## Sn4PbSeTe4 (Cm, monoclinic)
DFT (r2SCAN) results
V/N: 32 Å3/atom